Ir self-adatom on Ir(111) with 25 at.% Ag in the outermost layer; transition-state theory on RPBE with r²SCAN+rVV10's prefactor (remark: not checked against measurements; the added element's arrangement is assumed); rate constant k_hop(25 °C) per path, easiest direction 1.1e-16 s⁻¹; rate constant k_hop(100 °C) per path, easiest direction 5.8e-11 s⁻¹; rate constant k_hop(250 °C) per path, easiest direction 0.00019 s⁻¹; rate constant k_hop(400 °C) per path, easiest direction 0.78 s⁻¹
InGaZnO4 (amorphous, low density, 5.53 g/cm³), O atom (bonded to 2 In and 1 Ga at 1.85 to 2.13 Å), defect-free, melt-quenched sample 2; r²SCAN with semicore states (remark: such values missed their lab check; a learned potential made the glass); nuclear quadrupole coupling constant C_Q of ¹⁷O 5.02 MHz
the reaction cyclo[CH(O)CH2CH2CHCHCH]* + O* → cyclo[CCH(O)CH2CH2CHCH]* + OH* on Ru(10-11); rev-vdW-DF2 (remark: not checked against measurements); energy change of the surface reaction, each species adsorbed on its own 0.31 eV
Si(111) capped by a monolayer of F, one on each topmost Si, etch step (*Si)SiF3 + F2(g) → *SiF + SiF4(g) (F2 breaking the last Si-Si back bond; once the site has reacted with 2 F2), 1.15 nm² supercell; HSE06-D3(BJ)//r²SCAN+rVV10 (remark: not checked against measurements; a better way to the gas may need less; an adsorbed atom starts beneath the surface; other bonds change too; the product probably lies well above its usual form); desorption energy of the volatile product 0.34 eV